{"formula": "the gas-phase dissociative ionization e⁻ + Sn(OH)4 → Sn(OH)3 + OH⁺ + 2 e⁻", "xc": "r²SCAN-D4//ωB97X-D3(BJ)", "remark": "not checked against measurements", "thermochemical threshold at 0 K [eV]": 16.55}
{"formula": "the gas-phase dissociative ionization e⁻ + SiCl(NH2)2 → Si(NH2)2⁺ + Cl + 2 e⁻", "xc": "ωB97M-V//ωB97X-D3(BJ)", "remark": "not checked against measurements", "thermochemical threshold at 0 K [eV]": 10.92}
{"formula": "an O vacancy in amorphous In-Ga-Zn oxide (In:Ga:Zn = 1:3:2)", "case": "168-atom sample no. 4", "xc": "HSE06 + transition-state theory with r²SCAN prefactors", "remark": "a learned potential made the glass; not checked against measurements; corrected for the glass's own relaxation", "log10 diffusion coefficient (cm²/s) of the defect with charge +2 at T = 100 °C": -21.4, "log10 diffusion coefficient (cm²/s) of the defect with charge +2 at T = 200 °C": -17.1, "log10 diffusion coefficient (cm²/s) of the defect with charge +2 at T = 300 °C": -14.3, "log10 diffusion coefficient (cm²/s) of the defect with charge +2 at T = 400 °C": -12.3}
{"formula": "tantalum mononitride", "sg": "P-6m2, no. 187", "case": "free-standing (10-10) slab, 1.78 nm thick,, 14 atomic planes, asymmetric terminations, upper face ending in Ta, 300 K, conduction in the [0001] direction, site-projected within atomic spheres", "xc": "r2SCAN meta-GGA", "ballistic conductance projected onto layer 1 from the top (Ta), normalised to the total [%]": 47.1, "ballistic conductance projected onto layer 2 from the top (N), normalised to the total [%]": 3.7, "ballistic conductance projected onto layer 3 from the top (Ta), normalised to the total [%]": 6.0, "ballistic conductance projected onto layer 4 from the top (N), normalised to the total [%]": 0.8, "ballistic conductance projected onto layer 5 from the top (Ta), normalised to the total [%]": 5.2, "ballistic conductance projected onto layer 6 from the top (N), normalised to the total [%]": 0.6}
{"formula": "gas-phase reaction SnMe3(acac) → SnMe2(acac) + Me", "case": "acac: acetylacetonato", "xc": "ωB97M-V//PBE0-D3(BJ) in PySCF", "BDE at 298 K [kJ/mol]": 280.7}
{"formula": "niobium(IV) carbide", "sg": "Fm-3m, no. 225", "case": "ruthenium interstitial migration", "xc": "HSE06 on r²SCAN geometries", "remark": "not checked against measurements; a hybrid on so coarse a k-mesh is unreliable in a metal", "Em (3D) [eV]": 1.10}
{"formula": "NiAl", "sg": "Pm-3m", "case": "under a constant hydrostatic pressure of 4 GPa, in tension along [100], other stresses relaxed, stress and strain counted from the hydrostatic state", "xc": "r2SCAN meta-GGA", "remark": "past the first instability in r2SCAN", "tensile stress (true) at 40% extension [GPa]": 35.6, "tensile stress (true) at 42.5% extension [GPa]": 38.6, "tensile stress (true) at 45% extension [GPa]": 41.2, "tensile stress (true) at 47.5% extension [GPa]": 43.4, "tensile stress (true) at 50% extension [GPa]": 45.3, "tensile stress (true) at 52.5% extension [GPa]": 46.8}
{"formula": "titanium trialuminide", "sg": "I4/mmm, no. 139", "case": "N bound to the Al vacancy, energetically preferred Al site, 3 Al and 2 Ti around N, vacancy creation energy counted, N supplied by N₂ gas, removed Al transferred to its elemental reservoir", "xc": "RPBE on rescaled r²SCAN geometries", "remark": "not checked against measurements", "solution energy E_sol excluding zero-point energy [eV]": 0.95, "energy of solution corrected for zero-point vibrations using r2SCAN frequencies [eV]": 0.97}